Simulation summary

According to BEEF-vdW, Nb3Se2 (R-3m, No. 166) has a V/N of 19.0 Å³ per atom.